Computed values

1. densified form of amorphous SiO2, reaction Si-O + HCl → Si-Cl + H-O of one molecule with one Si-O bond, one representative site, d(Si–O) = 1.62 Å, ∠Si–O–Si = 139°, attacked Si bound to 4 O, leaving O to 2 Si: PBE0-D3(BJ) on r2SCAN+rVV10 geometries (remark: the glass is a bond-switching model) calculated zone-center band gap of the bare supercell before adding the molecule 8.25 eV, calculated reactant-state energy gap of the cell at the Gamma point (molecule alongside) 7.42 eV